Crystal & Case & Functional & Electron affinity [eV] \\
\hline
GdSI & Cl substituting for S in a sheet, 1 in 12 & HSE06 hybrid DFT & 3.71 \\